r²SCAN+D4 predicts that Ca3Ag2Zn (Cmmm) has a density of states within about 0.4 eV of the Fermi level of 0.676 states/eV per atom.
MS-B86bl gives the neutral Bi vacancy (V(Bi)) in cubic Bi2Pd (Fm-3m, No. 225) (24-atom simulation cell) a density of states within about 0.4 eV of the Fermi level of 0.454 states/eV per atom.